compound & system & functional & remark & quadrupole coupling C_Q of ¹⁷O [MHz] \\
\hline
a-InGaZnO4 (low density, 4.75 g/cc) & O atom (bonded to 1 In, 1 Ga and 2 Zn; 3.08 Å from the defect) at an O vacancy holding two H (charge +2; as one H on metal and a hydroxyl; the missing O was bonded to 1 Ga and 2 Zn; nearest metals Ga at 1.8 Å, Zn at 2.5 Å, Zn at 2.8 Å, In at 3.1 Å and Ga at 3.7 Å) & HSE06 on r2SCAN geometries & such values missed their lab check; a learned potential made the glass & 1.81 \\